DFT results

Crystal; Symmetry; Case; Functional; Result
ZrS; P4/nmm; Cl substituting for S, 1 in 16; SevenNet-l3i5 (machine-learned potential); ΔE_sub 0.8 eV
Sr2ScBiO6; R-3; (11-20) surface, 8.7 Å film; DFT-PBEsol; electron affinity χ 4.8 eV
AuSnBi; F-43m; (110) facet, 4.8 Å film; r²SCAN+SOC; surface energy γ 0.3 J/m²
SrHfB2C2; P-3m1; neutral vacant Sr site, 24-atom cell; DFT-r2SCAN; "average outward relaxation of the first-neighbor shell around the defect -0.001 Å; maximum host-atom displacement Δr_max 0.020 Å"